{"compound": "Au1 Ga1 O2", "space_group": "#166", "system": "(01-15)-oriented surface", "method": "r2SCAN+rVV10", "vacuum work function [eV]": 5.2}
{"compound": "Ba1 P1 Pt1", "space_group": "#198", "system": "(110)-oriented surface", "method": "r2SCAN meta-GGA", "vacuum work function [eV]": 1.9}
{"compound": "Ca2 Th3", "space_group": "#164", "system": "(0001)-oriented surface", "method": "r2SCAN+rVV10", "vacuum work function [eV]": 3.2}
{"compound": "H2 Li2 Pd1", "space_group": "#139", "system": "(001)-oriented surface", "method": "r2SCAN meta-GGA", "vacuum work function [eV]": 2.0}
{"compound": "La2Ir3Al3", "space_group": "P4/nmm", "system": "(001) surface", "method": "r2SCAN meta-GGA", "vacuum work function [eV]": 2.2}
{"compound": "Mo5 N6", "space_group": "#193", "system": "(11-21)-oriented surface", "method": "r2SCAN meta-GGA", "vacuum work function [eV]": 4.2}
{"compound": "Au2 Th1", "space_group": "#191", "system": "(0001)-oriented surface", "method": "r2SCAN meta-GGA", "vacuum work function [eV]": 4.0}
{"compound": "Li1 Ru1 Y2", "space_group": "#38", "system": "(100)-oriented surface", "method": "r2SCAN+rVV10", "vacuum work function [eV]": 2.8}
{"compound": "La2 Te3 Th1", "space_group": "#139", "system": "(110)-oriented surface", "method": "r2SCAN+rVV10", "vacuum work function [eV]": 2.9}
{"compound": "YRe2", "space_group": "P63/mmc", "system": "(0001) surface", "method": "DFT (PBE)", "vacuum work function [eV]": 2.7}
{"compound": "SmMg2Si2", "space_group": "P4/mmm", "system": "(110) surface", "method": "r2SCAN meta-GGA", "vacuum work function [eV]": 3.9}
{"compound": "ThP2", "space_group": "P21/m", "system": "(110) surface", "method": "r2SCAN+rVV10", "vacuum work function [eV]": 3.4}
{"compound": "L12 La3In", "space_group": "Pm-3m", "system": "(110) surface", "method": "DFT (PBE)", "vacuum work function [eV]": 2.8}
{"compound": "Li1 Mg1 Pd1", "space_group": "#129", "system": "(001)-oriented surface", "method": "r2SCAN meta-GGA", "vacuum work function [eV]": 2.9}
{"compound": "Er3 Pt2", "space_group": "#148", "system": "(2-1-16)-oriented surface", "method": "r2SCAN meta-GGA", "vacuum work function [eV]": 3.4}
{"compound": "La1 N2 Th1", "space_group": "#59", "system": "(021)-oriented surface", "method": "r2SCAN meta-GGA", "vacuum work function [eV]": 2.3}
{"compound": "Al1 Ge1 La2", "space_group": "#119", "system": "(001)-oriented surface", "method": "DFT (PBE)", "vacuum work function [eV]": 2.2}
{"compound": "IrB2", "space_group": "C2/m", "system": "(110) surface", "method": "r2SCAN+rVV10", "vacuum work function [eV]": 5.2}
{"compound": "La2Ru2Al", "space_group": "C2/c", "system": "(11-1) surface", "method": "r2SCAN meta-GGA", "vacuum work function [eV]": 3.0}
{"compound": "La1 Ni2 Si2", "space_group": "#139", "system": "(112)-oriented surface, non-spin-polarized", "method": "r2SCAN+rVV10", "vacuum work function [eV]": 3.7}
{"compound": "Lu1 Rh1", "space_group": "#221", "system": "(211)-oriented surface", "method": "DFT (PBE)", "vacuum work function [eV]": 3.3}
{"compound": "nickel dioxide", "space_group": "#58", "system": "(101)-oriented surface, non-spin-polarized", "method": "r2SCAN meta-GGA", "vacuum work function [eV]": 7.1}
{"compound": "K1 Ru2 Sc4 Te1", "space_group": "#63", "system": "(010)-oriented surface", "method": "DFT (PBE)", "vacuum work function [eV]": 1.4}
{"compound": "Ba1 Pd2 Si1", "space_group": "#59", "system": "(001)-oriented surface", "method": "r2SCAN meta-GGA", "vacuum work function [eV]": 1.6}
{"compound": "Y2Ru2Al", "space_group": "I4/mmm", "system": "(001) surface", "method": "r2SCAN meta-GGA", "vacuum work function [eV]": 3.1}
{"compound": "Au2 Zn1 Zr1", "space_group": "#225", "system": "(111)-oriented surface", "method": "r2SCAN meta-GGA", "vacuum work function [eV]": 4.6}
{"compound": "AlB2-type ThAl2", "system": "(10-12)-oriented surface", "method": "r2SCAN+rVV10", "vacuum work function [eV]": 3.6}
{"compound": "AcPdGaSi2", "space_group": "I4mm", "system": "(100) surface", "method": "r2SCAN meta-GGA", "vacuum work function [eV]": 3.7}
{"compound": "Ir2 P2 Rb1", "space_group": "#139", "system": "(001)-oriented surface", "method": "r2SCAN+rVV10", "vacuum work function [eV]": 1.6}
{"compound": "Ga1 Hf1 Ni2", "space_group": "#225", "system": "(110)-oriented surface, non-spin-polarized", "method": "r2SCAN meta-GGA", "vacuum work function [eV]": 4.1}
{"compound": "PaGeSe", "space_group": "I4/mmm", "system": "(001) surface", "method": "r2SCAN+rVV10", "vacuum work function [eV]": 4.1}
{"compound": "bcc dysprosium", "system": "(100)-oriented surface", "method": "r2SCAN meta-GGA", "vacuum work function [eV]": 2.8, "measured": "Dy (P63/mmc): work function 3.1 eV"}